Computed values

* Sr₅Ti₂N₆ (#15), Nb incorporated on the Ti sublattice (Nb_Ti): r2SCAN with HSE06 band edges (remark: further charges may be stable) (0/+) CTL above the VBM 1.95 eV, (0/+) CTL below the CBM 0.64 eV
* K₆Br₅ (#12): HSE06 hybrid DFT calculated band gap 0.75 eV
* Bi4Te3Se3 (Cm), holes: r2SCAN + SOC (remark: The undoped crystal's own electrons and holes change the coefficient by 10 μV/K or more up to 10¹⁸ per cm³ at 300 K, up to 10¹⁹ at 600 K and up to 10²⁰ at 900 K, and the second set's often at heavier doping and lower temperature too. Those values, of which some even have their sign reversed, hang on the gap, and on giving electrons and holes the same relaxation time. r2SCAN usually makes a gap too narrow. HSE06 gives these bands a gap of 0.21 eV) S at carrier concentration 1e+21 cm⁻³ and T = 300 K 28 μV K⁻¹
* La4As3 (I-43d): r2SCAN+rVV10 energy of the lowest-lying plasmon 11.56 eV
* AcOsSi₂ (#11), 189Os Mössbauer resonance: r2SCAN meta-GGA Os IS (vs. 189Ir source) -0.01 mm/s, Os Mössbauer quadrupole coupling constant e²qQ -7.93 mm/s, Os-site Vzz -11.1 ×10²¹ V/m², osmium electric field gradient (EFG) asymmetry parameter 0.34
* alpha-quartz GeO₂, Cr incorporated on the Ge sublattice (Cr_Ge), at the chemical potential limit most favorable to the defect: r2SCAN with HSE06 band edges defect formation energy with EF halfway between the VBM and CBM 1.10 eV
* TiP₂S₆ (#43): r2SCAN meta-GGA one-dimensional rms displacement of Ti atoms at 0 K 0.050 angstrom, one-dimensional rms displacement of P atoms at 0 K 0.052 angstrom, one-dimensional rms displacement of S atoms at 0 K 0.061 angstrom
* rhombohedral LaAlO₃, Ca–N defect pair (Ca_La–N_O): PBE0 (remark: Ca_La–N_O(+6) may not be converged; Ca_La–N_O(+5) may not be converged) (5+/6+) CTL above the VBM 0.40 eV
* MgTi₅Mn₄ (#123): r2SCAN + SOC MAE/V -0.039 MJ/m³, E_MCA -0.018 meV per magnetic atom
* Ca₂Au₃Ga₆ (#189): r2SCAN meta-GGA Au-site Vzz -13.7 ×10²¹ V/m², gold electric field gradient (EFG) asymmetry parameter 0.56
* TaMnCoIr (#47): r2SCAN meta-GGA tantalum electric field gradient (EFG) asymmetry parameter 0.17
* Nb₂CSe₂ (#164): r2SCAN+rVV10 elastic constant C14 -0.4 GPa
* CeSnOS₂ (#129): r2SCAN meta-GGA average volume of cerium atoms by Bader partitioning 17.5 Å3, average volume of tin atoms by Bader partitioning 19.8 Å3, average volume of oxygen atoms by Bader partitioning 11.5 Å3, average volume of sulfur atoms by Bader partitioning 27.2 Å3
* Al(001) on KCl(001) (rock salt structure): r2SCAN+rVV10 interface spacing 3.15 angstrom
* Cu2SO4 (C2/c), at 300 K: r2SCAN meta-GGA phonon thermal conductivity in the a direction inside one 100 nm grain 1.1 W/(m·K), c-axis lattice thermal conductivity of a single 100 nm grain 1.3 W/(m·K)
* Ba₄RhSbO₈ (#65), K incorporated on the Ba sublattice (K_Ba), Wyckoff site 4j, x = 0, y = 0.14, z = 0.5, optimal growth conditions for forming the defect: r2SCAN with HSE06 band edges (remark: further charges may be stable) defect formation energy with EF halfway between the VBM and CBM 0.79 eV